According to DFT (r2SCAN), Ti substitution for Si at the (131) TB of C54 TiSi2 (substituting on the most open Si site, one antisite atom per 0.73 nm², with a the shortest axis and c the longest) (remark: not checked against measurements) has a segregation energy relative to a substitutional site in bulk TiSi2 (negative = favorable segregation) of -0.54 eV.